SrMg5In2 in Immm, Ge substituting for In, 1 in 6 | MS2 | DOS near EF (about ±0.4 eV) 0.363 states/eV per atom
TaCuAl2 in P4/mmm | DFT (PBEsol) | DOS near EF (about ±0.4 eV) 0.270 states/eV per atom